Calculated properties

[PBEsol on r²SCAN+rVV10 geometries] Al in place of Zr paired with a vacancy of O at the 180° domain wall on (010) in polar orthorhombic (Pca21) ZrO2, with the tetragonal pattern kept and the polar layers in register, charge +1, defect at (0, 0, 0) and (0.25, -0.25, -0.25) of the non-polar parent's cell, 3-fold O site, one defect per 54 Å² of wall (remark: not checked against measurements; uncorrected for its images' field, which can attract the wall): absolute energy difference between the two domains = 0.101 eV
[r²SCAN on r²SCAN+rVV10 geometries] Fe_Ti–V_O defect complex at the 180° (110) domain wall in tetragonal PbTiO3, a and b constrained to the SrTiO3 lattice, +1 charge state, sites at (0.5, 0.5, 0.5) and (0.5, 0.5, 0) in units of the non-polar reference cell, wall area per defect 91 Å² (remark: not checked against measurements; uncorrected for its images' field, which can attract the wall): absolute energy difference between the two domains = 0.322 eV